Calculated properties

crystal & symmetry & functional & volume [Å³ per atom] \\
\hline
PtNiSi$_2$ & P4mm & r2SCAN & 13.0 \\